Computed values

## Fm-3m Ar(111) on P-3m1 SrMg2N2(0001)
r2SCAN+rVV10 results
W_sep: 0.137 J m-2
minimum interfacial distance: 3.17 Å
interface dipole potential step ΔV: -0.748 eV

## ZrN (100) deposited on CaO2 (001), lattice match 2
r2SCAN+rVV10 results
minimum interfacial distance: 1.89 Å
interface dipole potential step ΔV: -0.685 eV

## NiB4 in R-3m
r2SCAN results
bulk modulus B_0: 258 GPa

## P4/mmm BaNb7O9(001) on 6H SiC(10-10)
r2SCAN+rVV10 results
minimum interfacial distance: 1.68 Å
interface dipole potential step ΔV: -1.70 eV

## Pt5Se4 (001) deposited on Ca3PN (110)
r2SCAN+rVV10 results
remark: this method failed a lab check: work of separation
W_sep: 1.57 J m-2

## YCu2Ge2 in I4/mmm, (112) facet
r2SCAN results
surface formation energy: 1.28 J m-2

## monoclinic Ga2O3 (100) covered by CsH (110)
r2SCAN+rVV10 with HSE06 band edges results
valence band offset E_v(CsH) − E_v(Ga2O3): 2.26 eV
conduction band offset E_c(CsH) − E_c(Ga2O3): 1.31 eV

## I4/mcm Ba3TiS5(001) on P-43m Cu3TaTe4(100)
r2SCAN+rVV10 with HSE06 band edges results
valence band offset E_v(Ba3TiS5) − E_v(Cu3TaTe4): 0.356 eV
conduction band offset E_c(Ba3TiS5) − E_c(Cu3TaTe4): 0.927 eV

## Ca(111) on Sc2O3(110) (bixbyite structure)
r2SCAN+rVV10 results
remark: this method failed a lab check: a work of adhesion's change between two substrates
W_sep: 1.17 J m-2

## interface between Hf (0001) and LiCl (001)
r2SCAN+rVV10 with HSE06 band edges results
electron injection barrier: 3.11 eV

## ZrNiGe in Pnma
r2SCAN results
formation energy per atom: -0.82 eV per atom

## Pd (111) deposited on ferroelectric orthorhombic ZrO2 (110)
r2SCAN+rVV10 results
minimum interfacial distance: 2.06 Å
interface dipole potential step ΔV: 1.10 eV

## Pnnm InS(010) on Fd-3m Ge(111)
r2SCAN+rVV10 results
W_sep: 1.29 J m-2
minimum interfacial distance: 2.24 Å
interface dipole potential step ΔV: 1.37 eV

## TaRu (101) deposited on GaP (110)
r2SCAN+rVV10 results
minimum interfacial distance: 2.41 Å
interface dipole potential step ΔV: 0.259 eV

## Pt2Si (100) deposited on NiMnSb (100)
r2SCAN+rVV10 results
W_sep: 2.87 J m-2
minimum interfacial distance: 2.18 Å
ΔΦ (Pt2Si relative to NiMnSb): 1.45 eV

## monolayer MoTe2 on TaS2
r2SCAN+rVV10 with HSE06 band edges results
remark: this method failed a lab check: a barrier's change between two contacts, against spectra
electron injection barrier: 1.39 eV
hole injection barrier: -0.0183 eV

## pyrochlore lanthanum hafnate in Fd-3m, (111) facet
r2SCAN results
remark: may be polar
surface formation energy: 1.56 J m-2

## Ag (100)/GdInO3 (10-10) contact
r2SCAN+rVV10 with HSE06 band edges results
remark: this method failed a lab check: a barrier's change between two metals on one substrate; 4f levels left out
electron injection barrier: 0.848 eV
hole injection barrier: 2.69 eV

## TlBiS2 (01-12) deposited on Si (110), lattice match 2
r2SCAN+rVV10 results
W_sep: 1.29 J m-2
minimum interfacial distance: 2.16 Å
interface dipole potential step ΔV: -0.326 eV

## CaIn2P2 (10-10) covered by Ga2AsP (100) [zincblende (110)]
r2SCAN+rVV10 with HSE06 band edges results
valence band offset E_v(Ga2AsP) − E_v(CaIn2P2): -1.10 eV
conduction band offset E_c(Ga2AsP) − E_c(CaIn2P2): -0.486 eV

## Ag (111) deposited on AgAlSe2 (103), lattice match 2
r2SCAN+rVV10 results
minimum interfacial distance: 2.63 Å
interface dipole potential step ΔV: -0.734 eV

## GaS (0001) covered by InPS4 (100)
r2SCAN+rVV10 with HSE06 band edges results
valence band offset E_v(InPS4) − E_v(GaS): -1.30 eV
conduction band offset E_c(InPS4) − E_c(GaS): -0.115 eV

## Ti6N in P-31m
r2SCAN results
mass density: 4.65 g cm⁻³
ΔE vs. competing phases: 22 meV/atom
E_coh per atom: 5.30 eV per atom
DOS at the Fermi level: 0.75 per eV per atom

## RuGe (110) deposited on Ca3PN (110)
r2SCAN+rVV10 results
W_sep: 1.87 J m-2
minimum interfacial distance: 1.95 Å
interface dipole potential step ΔV: 3.69 eV